First-principles data

We ran optB88-vdW//rev-vdW-DF2 on the reaction CCHCHC* → CHCHC* + C* on Ir(111) precovered with 3.9 O per nm² (1.03 nm² cell) (remark: the same calculation in rev-vdW-DF2 missed its lab check on clean surfaces' barriers) and found that its forward barrier Ea,fwd, referenced to the adsorbed reactant is 1.72 eV, its reverse reaction barrier with respect to separately adsorbed products is 0.86 eV and its transition-state destabilisation relative to the clean surface, both energies referenced to the gas (positive = less stable) is 0.52 eV.

When Al-terminated L12 Al3Sc(100) with one adsorbed H atom per cell (in-plane cell area 134 Å²) is calculated with PBEsol + Boltzmann transport (remark: the same calculation in r2SCAN missed its lab check on pure metals), the surface diffuseness 1 − p (0 = fully specular) is 0.114, the resistivity size-effect coefficient per surface, Δρ × t, thick-film limit is 3.05 μΩ cm nm, the diffuse scattering cross section per defect is 12.8 Å² and the ρt (defective) − ρt (clean), scaled to an areal defect density of 1 nm⁻² is 3.40 μΩ cm nm.

When a free-standing (110) film of 8 cation layers cut from polar orthorhombic (Pca21) ZrO2 (polar axis c, with 3 HF taken up on each face per 37 Å² cell) is calculated with PBEsol on r2SCAN+rVV10 geometries (remark: not checked against measurements), the surface energy (mean of both faces, relative to the crystal and free HF at 0 K) is -0.98 J/m², the relative energy (references: bulk monoclinic P21/c and free HF, 0 K) is -233.2 meV per cation, the E(parent bulk) − E(monoclinic P21/c bulk) is 52.3 meV per cation and the E_ads per HF on the clean slab (negative if exothermic) is -1.942 eV.

When SiH2F2/MoSi2(10-11) (hexagonal phase, Si termination) is calculated with rev-vdW-DF2, the vibrational zero-point energy change accompanying adsorption is 0.02 eV, the total net Bader charge summed over the adsorbate atoms is -0.04 e, the work-function difference between the surface with and without the adsorbate, one adsorbate per 1.07 nm² is 0.24 eV and the highest-frequency harmonic mode of the adsorbate is 2227 1/cm.

We ran ωB97M-V//r2SCAN+rVV10 on the reaction O-H* + Al(iBu)3 → O-Al(iBu)2* + isobutane (Al(iBu)3 = triisobutylaluminium) on a-SiO2 with a surface OH coverage of 4.1 per nm² (in-plane cell area 1.45 nm²) (remark: r2SCAN+rVV10 missed its lab check on barriers; one patch of a glass that a learned potential made; the adsorbed and transition states count from slightly different forms of the surface; the reference surface relaxed to a lower form; the slab has a lower form) and found that its Ea from the adsorbed state is 0.57 eV.

We ran LAK on r2SCAN geometries on hafnium-doped In2O3 (Ia-3) with [Hf_In] = 1.9×10²¹ cm⁻³ (6.25% of that sublattice) (periodically repeated neutral dopants, site with 6 O neighbors and point symmetry 2, r2SCAN lattice constants of the pristine host, no SOC) (remark: the same calculation in HSE06 missed its lab check; another form is close in energy, and other methods may prefer it) and found that its Fermi level relative to the valence band maximum is 3.661 eV, its blue shift of the absorption edge is 1.771 eV, its electron optical mass is 0.480 mₑ and its bare plasma energy is 2.34 eV.

We ran r2SCAN on an In atom (neighbours O at 2.08, 2.10, 2.12, 2.16 and 2.36 Å; H at 2.41 Å; nearest metal Ga at 3.06 Å; 2.41 Å from the defect) at interstitial H (charge 0; as H on metal; nearest metals Zn at 1.8 Å, Zn at 2.0 Å, In at 2.4 Å, Zn at 2.6 Å and In at 3.0 Å) in amorphous indium gallium zinc oxide with an atomic ratio of In:Ga:Zn = 1:1:4 (remark: a learned potential made the glass; the structure isn't a minimum in HSE06; this form is never the stable one in HSE06) and found that its s contribution to the local spin moment in the PAW sphere is -0.002 electrons, its p contribution to the atom's net spin in its projector augmented-wave (PAW) sphere is -0.001 electrons and its d-projected spin population within the atomic PAW sphere is 0.003 electrons.

When an isolated system of one neutral palladium atom and one neutral thallium atom (lowest-energy state found, separate α and β spatial orbitals) is calculated with scalar-relativistic r2SCAN, the net number of unpaired electrons at 0.4 Å is 1, the net number of unpaired electrons at 0.45 Å is 1, the net number of unpaired electrons at 0.6 Å is 1, the net number of unpaired electrons at 0.7 Å is 1, the net number of unpaired electrons at 0.8 Å is 1 and the net number of unpaired electrons at 0.9 Å is 1.

When the gas-phase dissociation InMe(OH) → InMe + OH is calculated with r2SCAN-D4//ωB97X-D3(BJ) (remark: not checked against measurements), the energy required to break the bond at T = 0 K is 2.59 eV.

We ran r2SCAN on polar orthorhombic HfO2 (space group 29) with cation-site Sr at 9.38% and compensating O vacancies on 4.69% of the O sublattice (cell and ions relaxed to zero stress, single Hf29Sr3O61 SQS cell, single-domain state, 1 along the long axis, 3 along P measured from the fluorite phase) (remark: not checked against measurements; the polar phase is strongly distorted; functionals disagree widely) and found that its piezoelectric modulus e33 is -0.62 C/m².

We ran transition-state theory on rev-vdW-DF2//r2SCAN+rVV10 (no better than guessing on published processes) on the initial uptake of tetrakis(dimethylamido)molybdenum after the inhibitor acetylacetone (enol) (100 Pa; a full layer wherever it stays) on bare TiN(100) vs. amorphous SiO2 (4.1 OH nm⁻²) (gas-phase precursor at a pressure of 10 Pa) (remark: this method missed its lab check on sticking probabilities; first steps on ideal surfaces, not a film's selectivity; one patch of a glass that a learned potential made; the slab has a lower form; this approach missed its lab check on selectivity; uptake on SiO2 may be too high; uptake on TiN(100) may be too low) and found that its lg of the uptake rate on TiN(100) relative to that on SiO2, at 150 °C is -48.2, its lg of the uptake rate on TiN(100) relative to that on SiO2, at 250 °C is -41.0 and its lg of the uptake rate on TiN(100) relative to that on SiO2, at 350 °C is -36.1.

We ran PBE0-D3(BJ)//ωB97X-D3(BJ) on gaseous Ge(NH2)3 (name: triamidogermanium) (remark: not checked against measurements) and found that its ionisation energy (vertical) is 7.24 eV, its adiabatic ionization energy (AIE) is 6.08 eV, its EA_vert is 0.69 eV, its adiabatic electron affinity is 1.38 eV and its first VDE of the corresponding monoanion is 1.88 eV.

We ran HSE06 on r2SCAN+rVV10 geometries on a free-standing (0001) film of 6 cation layers cut from wurtzite (P63mc) AlN (2×2 cell, with 3 × (NH2⁻ added on the positive face and H⁺ added on the negative face) per 33 Å² cell) (remark: not checked against measurements; sensitive to the arrangement of H; the k-mesh can miss a band edge) and found that its electron affinity (EA) based on the bulk conduction band edge, on the face with positive polarisation charge is 0.69 eV and its EA (bulk band edge, negative polar face) is -0.91 eV.

We ran HISS on H_i in a-InGaZnO4 (quench rate 270 K/ps) (model 4 (168 atoms/cell)) (remark: a learned potential made the glass; not checked against measurements) and found that its depth of the (+1/-1) level below the conduction band edge with each charge state at its most stable site and only the hydride counted at -1 is -0.41 eV and its depth of the thermodynamic transition level ε(+1/-1) below the CBM, using the most stable site for each charge is 0.08 eV.

When the N-N pair (N_O–N_O) in monoclinic HfO2 (defect charge +3, O site with CN = 3, C1 point symmetry) is calculated with r2SCAN, the d(N–N) at the defect is 1.177 Å and the net μ_spin is 1 μB.

When the Σ49 (9-14)[11-2] symmetric tilt grain boundary in bcc W is calculated with r2SCAN + Landauer transport (remark: this method missed its lab check), the RA is 1.61 fΩ m², the ⟨R⟩, average electron reflection probability is 58.0 % and the area-normalised Landauer conductance, G/A is 0.3595 ×10¹⁵ S/m².